(100) monoclinic Mn-Fe-Ni compound Mn$_2$Fe$_3$Ni$_2$ surface (C2/m), 9.9 Å thin film | r2SCAN (remark: not the ground state; doubtful: it includes the strain energy of another functional's geometry) | surface energy 1.8 J/m2
MgLa3Al2 (P4/mmm), (110) surface, 5.3 Å film | r2SCAN+SOC | surface energy 0.8 J/m2
rhombohedral GeN$_8$Si$_3$Sn$_2$ (R3m), neutral Sn vacancy (4-fold site), 28-site supercell | PBEsol (remark: doubtful) | calculated widest gap near the Fermi level 0.752 eV
(10$\bar{1}$0) rhombohedral palladium nickel fluoride PdNiF$_6$ surface (R$\bar{3}$), 7.1 Å thin film | BEEF-vdW (remark: doubtful: it includes the strain energy of another functional's geometry) | surface energy 0.9 J/m2
monoclinic Ca-Pt-Li compound Ca$_2$PtLi (Cm) | HSE06 | density of states within about 0.4 eV of the Fermi level 0.455 states/eV per atom
(001) monoclinic lanthanum bismuth oxide LaBiO$_4$ surface (C2/c), 8.3 Å thin film | r2SCAN | electron affinity 4.7 eV
HNbS$_2$, Se-for-S substitution in a sheet, sublattice concentration 1/18 | r2SCAN (remark: doubtful) | ionization potential 6.9 eV
monoclinic strontium mercury tin germanide Sr$_3$Hg$_2$SnGe (C2/c) | r2SCAN (remark: doubtful: it includes the strain energy of another functional's geometry) | energy of mixing from Sr3Hg2Sn2 and Sr3Hg2Ge2 in the Immm structure 7.585 meV/atom
Ti2Rh2CoCuAl2 (P-4m2), Ir substituting for Co, 1 in 4 | MACE-MPA-0 (machine-learned potential) | substitution energy -0.8 eV
1T-TiSe2 (P-3m1), Ge substituting for Se, 1 in 18 | HSE06 | density of states within about 0.4 eV of the Fermi level 0.230 states/eV per atom
orthorhombic vanadium phosphide V$_2$P (Pnma), Nb-for-vanadium substitution (13-fold site), dopant: Nb, 12.5% | rSCAN | density of states within about 0.4 eV of the Fermi level 0.734 states/eV per atom
trigonal zirconium platinum sulfide Zr$_2$PtS$_6$ (P$\bar{3}$m1), vanadium-for-Pt substitution, sublattice concentration 1/4 | r2SCAN+D3(BJ) | lattice constant a 3.614 Å | lattice constant c 16.91 Å | mean distance from the doped site to its 6 nearest neighbours 2.423 Å | change in volume per atom -0.079 %